DFT results

a shorted capacitor of polar (Pca21) HfO2 (001) between Ti-ended TiN(111) electrodes, 8 cation planes thick, rock-salt TiN strained to fit the film, abrupt single-domain model, polarization counted from cubic fluorite, with 1/2 O removed and 1/2 N added for each outermost cation at its top interface, polarized toward the top interface, at the interface that the polarization points away from by r2SCAN+rVV10 (remark: not checked against measurements) -> areal density of contacts from the film's O to the electrode's Ti 22.9 per nm², shortest length of contacts from the film's O to the electrode's Ti 2.06 Å, mean length of contacts from the film's O to the electrode's Ti 2.16 Å, areal density of contacts from the film's Hf to the electrode's Ti 28.0 per nm², shortest length of contacts from the film's Hf to the electrode's Ti 2.90 Å, mean length of contacts from the film's Hf to the electrode's Ti 3.44 Å
short-circuited TiN(111)/ZrO2(001)/TiN(111) capacitor with a polar Pca2_1 film and Ti-terminated electrodes, 8 cation planes thick, rock-salt TiN strained to fit the film, abrupt single-domain model, polarization counted from cubic fluorite, with 1/2 O removed and 1/2 N added for each outermost cation at its top interface, polarized toward the top interface, at the interface that the polarization points toward by r2SCAN+rVV10 (remark: not checked against measurements; the film reconstructed here) -> areal density of contacts from the film's O to the electrode's Ti 11.3 per nm², shortest length of contacts from the film's O to the electrode's Ti 2.05 Å, mean length of contacts from the film's O to the electrode's Ti 2.12 Å, areal density of contacts from the film's N to the electrode's Ti 11.3 per nm², shortest length of contacts from the film's N to the electrode's Ti 2.07 Å, mean length of contacts from the film's N to the electrode's Ti 2.15 Å
a shorted capacitor of wurtzite Zn0.67Mg0.33O (0001) between Ti(0001) electrodes, 8 cation planes thick, ordered alloy with zigzag chains of the rarer cation, hcp Ti strained to fit the film, single domain, at the interface that the polarization points toward by r2SCAN+rVV10 (remark: not checked against measurements; an electrode reconstructed; an interface reacted) -> areal density of contacts from the film's O to the electrode's Ti 51.4 per nm², shortest length of contacts from the film's O to the electrode's Ti 1.98 Å, mean length of contacts from the film's O to the electrode's Ti 2.03 Å, areal density of contacts from the film's Zn to the electrode's Ti 14.7 per nm², shortest length of contacts from the film's Zn to the electrode's Ti 2.59 Å, mean length of contacts from the film's Zn to the electrode's Ti 2.64 Å